First-principles data

Calculations on an atomically thin sheet of Sn3S2Se4 (Cm) (2L) with SevenNet-0+D3(BJ) (machine-learned potential) yield a cleavage energy of 0.3 J/m².

With MACE-MPA-0+D3(BJ) (machine-learned potential), we obtain for Al6As3Sb2P (Cm) a volume of 24 Å³ per atom.

With DFT (r2SCAN), we obtain for neutral interstitial Ge (Ge_i) in Si3Ge5 (P-43m) (32 atoms per supercell) a largest shift of a host atom of 0.137 Å.

Calculations on trigonal Te(0001) (7.9 Å slab) with DFT-PBEsol (remark: doubtful: it includes the strain energy of another functional's geometry) yield a surface energy of 0.7 J/m².

With HSE06@PBE, we obtain for Ga2AlAs3 (Imm2) a computed smallest direct gap of 1.619 eV.

With PET-OMat-S (machine-learned potential), we obtain for Pd3Pt3SiGe2 (Pm) a volume of 15 Å³ per atom.

With DFT-PBEsol, we obtain for a neutral O vacancy (3-fold site) in NaLiTaNbO6 (R3) (40-atom cell, from the pure elements) a defect formation energy of 6.3 eV.

Calculations on WMo3 (P2/m) with DFT-PBE yield a density of states within about 0.4 eV of the Fermi level of 0.612 states/eV per atom.

In experiments on Pb (fcc, Fm-3m), the mean surface energy is 0.61 J/m² (best value, extrapolated to 0 K). Calculations on the (001) surface of Pb (Fm-3m) (14.8 Å film) with PET-MAD-S 1.6 (machine-learned potential) yield a surface energy of 0.4 J/m².

Calculations on Ga5N2Sb3 (C2) with DFT-PBEsol yield a mean distance from Sb to its 4 nearest neighbours of 2.635 Å.

As measured, bulk Mg (hex, P63/mmc) has a band gap of 0 eV (a metal, no gap). Calculations on hexagonal close-packed Mg(0001) (5.2 Å slab) with DFT-PBE yield a computed band gap of 0.0 eV.

With DFT-PBE, we obtain for Cs2SnI6 (Fm-3m) an energy of formation of -1.1 eV per atom.